Task: estimate the HSE06 result for Ba replacing As (Ba_As) in monoclinic arsenic telluride (at the 4i position with 3 Te nearest neighbours, average bond length 2.67 Å, with elemental reservoirs) (remark: a lower state may be missing; not checked against measurements).
Answer: formation energy with Fermi level in mid gap -2.99 eV, most stable charge with Fermi level in mid gap -1 e and formation energy with Fermi level at valence band top (charge -1) -2.63 eV